Formula; Symmetry; Case; Method; Remark; Result; experiment
NbRuNiAl; I-4m2; -; PBEsol; -; electronic density of states near the Fermi level (within about 0.4 eV) 0.671 states/eV per atom; -
PbCdSn2Te4(010) surface; C2/m; 11.1 Å thick; PBEsol; -; electron affinity 4.17 eV; -
Rh; -; slab model of the (0001) surface, ~13 Å thick, outermost Rh replaced by Ni; EV93; -; work function Φ 4.11 eV; -
Ta4NbV3C8; Pmm2; neutral Ta monovacancy (site 1 of 3), 32 atoms per supercell, pure elements as reference; SOGGA; doubtful: it includes the strain energy of another functional's geometry; E_form 5.31 eV; -
Ba3NiO4; R-3c; Cs substituting for Ba, 1 in 12; WC; doubtful: it includes the strain energy of another functional's geometry; substitutional energy 3.02 eV; -
PdAg2GaF6(110) surface; P-1; 6.5 Å thick; r²SCAN+SOC; -; work function Φ 6.45 eV; -
Cd6Zn2SSe7; P3m1; neutral Se vacancy (site 4 of 7), 48-atom cell, from the pure elements; PBEsol; -; E_form 2.46 eV; -
ZnTe(010) surface; Pmmn; 13.2 Å thick; PBEsol+D3(BJ); -; calculated smallest direct gap 1.399 eV; bulk ZnTe (zinc blende, F-43m): band gap = 2.25 eV
Zr2Ir3In2; R-3m; neutral Ir monovacancy (11-fold site), 28 atoms per supercell, pure elements as reference; vdW-DF3-opt1; doubtful: it includes the strain energy of another functional's geometry; E_form 2.12 eV; -
BaSr2Ca3; P4/mmm; -; PET-MAD-S 1.6 (machine-learned potential); doubtful: it relaxed to a cell whose proportions differ from the given one's by over 8%; bulk modulus 13 GPa; -
CaCu2O3; Pmmn; Rh on the Cu site, doped with 25% rhodium; PBEsol+DMFT; -; "largest persistent d-electron local moment in the paramagnet 0.772 Bohr magnetons; largest instantaneous d-electron local moment 1.169 Bohr magnetons"; -
Nb3Mo3CoAl; R3; Fe on the Co site, 1 out of 4; SOGGA; -; "electronic density of states near the Fermi level (within about 0.4 eV) 1.040 states/eV per atom; spin polarization P close to the Fermi level 6.27 %; total spin moment per cell 7.188 Bohr magnetons; largest on-site spin moment 1.786 Bohr magnetons"; -